Simulation summary

* (110) tetragonal Co2LuZn4 surface [I4/mmm]: r2SCAN work function 3.16 eV